Simulation summary

Task: estimate the r2SCAN result for Pt substituting for Cu in AuCu2InSn4 in P-3m1 (1 in 8).
Answer: average DOS within approximately ±0.4 eV of the Fermi level 0.403 states/eV per atom